The 197Au Mössbauer spectrum of CaAuZnGe2 (I-4m2) was studied in r2SCAN, where its ΔE_Q(Au) equals -1.01 mm/s, its electric field gradient V_zz at Au equals -9.53 ×10²¹ V/m² and its asymmetry parameter of the electric field gradient at Au equals 0.00. Within r2SCAN, the 197Au Mössbauer spectrum of NiAuBi3 (C2/m) is found to have a ΔE_Q(Au) of -1.29 mm/s, an electric field gradient V_zz at Au of -11.9 ×10²¹ V/m² and an asymmetry parameter of the electric field gradient at Au of 0.38. The 193Ir Mössbauer spectrum of La2IrInC (P4/mmm) was studied in r2SCAN, where its ΔE_Q(Ir) equals -10.66 mm/s, its electric field gradient V_zz at Ir equals -69.1 ×10²¹ V/m² and its asymmetry parameter of the electric field gradient at Ir equals 0.00. Within r2SCAN, the 197Au Mössbauer effect in Au2LaSr2 (P4/mbm) is found to have a ΔE_Q(Au) of -0.80 mm/s, an electric field gradient V_zz at Au of -6.95 ×10²¹ V/m² and an asymmetry parameter of the electric field gradient at Au of 0.73. Within r2SCAN, the 193Ir Mössbauer spectrum of Ca2IrCuAl4 (Amm2) is found to have a ΔE_Q(Ir) of 2.60 mm/s, an electric field gradient V_zz at Ir of 16.7 ×10²¹ V/m² and an asymmetry parameter of the electric field gradient at Ir of 0.22. Within r2SCAN, the 193Ir Mössbauer effect in IrBa3LiO6 (C2/c) is found to have a ΔE_Q(Ir) of 3.06 mm/s, an electric field gradient V_zz at Ir of 19.7 ×10²¹ V/m² and an asymmetry parameter of the electric field gradient at Ir of 0.19. The 119Sn Mössbauer effect in SnPo (R3m) was studied in r²SCAN+rVV10, where its ΔE_Q(Sn) equals 0.13 mm/s, its electric field gradient V_zz at Sn equals -1.54 ×10²¹ V/m² and its asymmetry parameter of the electric field gradient at Sn equals 0.00. Within r²SCAN+rVV10, the 193Ir Mössbauer effect in Nb4IrSe10 (P-1) is found to have a ΔE_Q(Ir) of -2.14 mm/s, an electric field gradient V_zz at Ir of -12.5 ×10²¹ V/m² and an asymmetry parameter of the electric field gradient at Ir of 0.82.